First-principles data

Task: estimate the SevenNet-0 (machine-learned potential) result for Cr5Rh (P4/mmm).
Answer: B_0 222 GPa

Q: What does GGA-PBEsol give for ZrCo5 (F-43m)?
A: The B_0 is 208 GPa.